According to r2SCAN, TaNiCo$_{4}$ (F-43m) (remark: without LO-TO splitting) has a highest Γ-point phonon frequency of 394 cm⁻¹.

At the GAM level, CrSn$_{4}$ (Im-3m) (remark: without LO-TO splitting) shows a highest Γ-point phonon frequency of 215 cm⁻¹.

According to r2SCAN, GaAl4PAs4 (Imm2) (at 6 GPa) (remark: without LO-TO splitting) has a highest Γ-point phonon frequency of 469 cm⁻¹.

According to r2SCAN, cubic Mn$_{2}$FeGa (biaxially strained by -1% in the (001) plane) (remark: without LO-TO splitting) has a highest Γ-point phonon frequency of 284 cm⁻¹.

At the r2SCAN level, Hg2Zn3SeTe4 (R3m) (remark: without LO-TO splitting) shows a highest Γ-point phonon frequency of 190 cm⁻¹.

According to PBEsol, Sc$_{4}$RuIr$_{3}$ (I4/mmm) (remark: without LO-TO splitting) has a highest Γ-point phonon frequency of 351 cm⁻¹.

At the r2SCAN+D3(BJ) level, ordered ZnSn$_{0.5}$Ge$_{0.5}$P$_{2}$ (I-4) (remark: without LO-TO splitting) shows a highest Γ-point phonon frequency of 382 cm⁻¹.

According to LDA, AuIn$_{2}$SnBi (P3m1) (remark: without LO-TO splitting) has a highest Γ-point phonon frequency of 141 cm⁻¹.

According to r2SCAN, Hg$_{5}$Cu (P4/mmm) (remark: doubtful; without LO-TO splitting) has a highest Γ-point phonon frequency of 121 cm⁻¹.

At the r2SCAN level, ordered HgPbS$_{0.5}$Se$_{0.5}$Te (Cmm2) (remark: without LO-TO splitting) shows a highest Γ-point phonon frequency of 218 cm⁻¹.

At the r2SCAN level, MoB$_{3}$ (molybdenum triboride) (R-3m) (+2.4% biaxial strain parallel to (0001), zero out-of-plane strain) (remark: without LO-TO splitting) shows a highest Γ-point phonon frequency of 858 cm⁻¹.

According to r2SCAN, ordered ZnSe$_{0.2}$Te$_{0.8}$ (I-4m2) (remark: without LO-TO splitting) has a highest Γ-point phonon frequency of 210 cm⁻¹.

According to PET-OMat-S (machine-learned potential), PdNiSn4 (R-3m) (remark: without LO-TO splitting) has a highest Γ-point phonon frequency of 144 cm⁻¹.

According to HSE06, rhombohedral BFO (R3c) (remark: without LO-TO splitting) has a highest Γ-point phonon frequency of 675 cm⁻¹. Experiment gives BiFeO3 (R3c) a highest zone-centre phonon of 598.84 cm⁻¹ (R3c, E mode, highest Raman-active mode).

At the HSE06 level, Ge$_{2}$Zn$_{3}$O$_{5}$ (Cm) (remark: without LO-TO splitting) shows a highest Γ-point phonon frequency of 680 cm⁻¹.

At the r2SCAN level, Pb2LaTaO6 (R-3) (remark: without LO-TO splitting) shows a highest Γ-point phonon frequency of 763 cm⁻¹.